DFT results

Cd6Zn2Se5Te3 (P3m1) by SCAN (remark: doubtful: it includes the strain energy of another functional's geometry) -> E_f -0.59 eV per atom